r2SCAN with HSE06's shift gives amorphous Al65Y35 oxide (remark: a learned potential made the glass) a calculated Tauc gap of 5.756 eV and an optical constant n at 633 nm of 1.787. r2SCAN with HSE06's shift predicts that amorphous Hf<sub>0.45</sub>Al<sub>0.26</sub>Nb<sub>0.23</sub>Si<sub>0.06</sub>O<sub>1.985</sub> (remark: a learned potential made the glass) has a calculated Tauc gap of 4.515 eV and an optical constant n at 633 nm of 2.003. r2SCAN with HSE06's shift predicts that amorphous P<sub>10</sub>Sb<sub>42</sub>Se<sub>18</sub>Te<sub>30</sub> (remark: a learned potential made the glass; this method failed a lab check: Tauc gap, between like materials) has a calculated Tauc gap of 0.614 eV. r2SCAN with HSE06's shift predicts that amorphous Zr<sub>0.52</sub>La<sub>0.48</sub>O<sub>1.76</sub> (remark: a learned potential made the glass) has a calculated Tauc gap of 5.272 eV and an optical constant n at 633 nm of 2.099. r2SCAN with HSE06's shift gives amorphous Si<sub>0.93</sub>Mg<sub>0.07</sub>O<sub>x</sub>N<sub>y</sub> (N/(N+O) = 0.4) (remark: a learned potential made the glass) a calculated Tauc gap of 5.119 eV and an optical constant n at 633 nm of 1.702. r2SCAN with HSE06's shift predicts that amorphous Ge<sub>27</sub>In<sub>18</sub>Se<sub>55</sub> (remark: a learned potential made the glass; this method failed a lab check: Tauc gap, between like materials) has a calculated Tauc gap of 1.041 eV. r2SCAN with HSE06's shift gives amorphous Si<sub>0.78</sub>Ca<sub>0.22</sub>O<sub>x</sub>N<sub>y</sub> (N/(N+O) = 0.7) (remark: a learned potential made the glass) a calculated Tauc gap of 4.814 eV and an optical constant n at 633 nm of 1.902. r2SCAN with HSE06's shift gives amorphous Al<sub>0.9</sub>Si<sub>0.1</sub>O<sub>1.55</sub> (remark: a learned potential made the glass) a calculated Tauc gap of 5.740 eV and an optical constant n at 633 nm of 1.667. r2SCAN with HSE06's shift gives amorphous Al38Zr35Si27 oxide (remark: a learned potential made the glass) a calculated Tauc gap of 5.472 eV and an optical constant n at 633 nm of 1.816. r2SCAN with HSE06's shift gives amorphous Si<sub>0.52</sub>Sr<sub>0.17</sub>Al<sub>0.16</sub>Y<sub>0.15</sub>O<sub>x</sub>N<sub>y</sub> (N/(N+O) = 0.07) (remark: a learned potential made the glass) a calculated Tauc gap of 5.617 eV and an optical constant n at 633 nm of 1.674. r2SCAN with HSE06's shift predicts that amorphous Ge<sub>30</sub>In<sub>19</sub>S<sub>15</sub>Te<sub>36</sub> (remark: a learned potential made the glass; this method failed a lab check: Tauc gap, between like materials) has a calculated Tauc gap of 0.314 eV. r2SCAN with HSE06's shift predicts that amorphous Zr41Hf33La26 oxynitride with 14% N (remark: a learned potential made the glass) has a calculated Tauc gap of 3.893 eV and an optical constant n at 633 nm of 2.233. r2SCAN with HSE06's shift gives amorphous Ge<sub>38</sub>S<sub>19</sub>Sb<sub>13</sub>Te<sub>30</sub> (remark: a learned potential made the glass; this method failed a lab check: Tauc gap, between like materials) a calculated Tauc gap of 0.583 eV. r2SCAN with HSE06's shift predicts that amorphous Si<sub>0.62</sub>B<sub>0.38</sub>O<sub>x</sub>N<sub>y</sub> (N/(N+O) = 0.54) (remark: a learned potential made the glass) has a calculated Tauc gap of 5.046 eV and an optical constant n at 633 nm of 1.744. r2SCAN with HSE06's shift predicts that amorphous Al35Hf33Ti32 oxide (remark: a learned potential made the glass) has a calculated Tauc gap of 4.236 eV and an optical constant n at 633 nm of 2.060. r2SCAN with HSE06's shift gives amorphous Si<sub>0.81</sub>Ca<sub>0.19</sub>O<sub>x</sub>N<sub>y</sub> (N/(N+O) = 0.77) (remark: a learned potential made the glass) a calculated Tauc gap of 4.790 eV and an optical constant n at 633 nm of 1.936. r2SCAN with HSE06's shift predicts that amorphous Ge36Sb34Te30 (remark: a learned potential made the glass; this method failed a lab check: Tauc gap, between like materials) has a calculated Tauc gap of 0.347 eV. r2SCAN with HSE06's shift gives amorphous Hf<sub>0.71</sub>Al<sub>0.22</sub>Ti<sub>0.07</sub>O<sub>1.89</sub> (remark: a learned potential made the glass) a calculated Tauc gap of 4.571 eV and an optical constant n at 633 nm of 2.035. r2SCAN with HSE06's shift predicts that amorphous Si<sub>0.95</sub>Ca<sub>0.05</sub>O<sub>x</sub>N<sub>y</sub> (N/(N+O) = 0.8) (remark: a learned potential made the glass) has a calculated Tauc gap of 4.462 eV and an optical constant n at 633 nm of 1.957. r2SCAN with HSE06's shift gives amorphous Hf61Ti39 oxide (remark: a learned potential made the glass) a calculated Tauc gap of 4.309 eV and an optical constant n at 633 nm of 2.224. r2SCAN with HSE06's shift gives amorphous Al<sub>0.75</sub>B<sub>0.25</sub>O<sub>1.5</sub> (remark: a learned potential made the glass) a calculated Tauc gap of 5.940 eV and an optical constant n at 633 nm of 1.625. r2SCAN with HSE06's shift gives amorphous Ti<sub>0.43</sub>Nb<sub>0.38</sub>Ge<sub>0.19</sub>O<sub>2.19</sub> (remark: a learned potential made the glass) a calculated Tauc gap of 4.120 eV and an optical constant n at 633 nm of 2.167. r2SCAN with HSE06's shift predicts that amorphous Y<sub>0.64</sub>Zr<sub>0.36</sub>O<sub>1.68</sub> (remark: a learned potential made the glass) has a calculated Tauc gap of 5.295 eV and an optical constant n at 633 nm of 2.062. r2SCAN with HSE06's shift gives amorphous Hf<sub>0.34</sub>Ti<sub>0.27</sub>La<sub>0.21</sub>Ba<sub>0.18</sub>O<sub>1.715</sub> (remark: a learned potential made the glass) a calculated Tauc gap of 4.594 eV and an optical constant n at 633 nm of 2.052.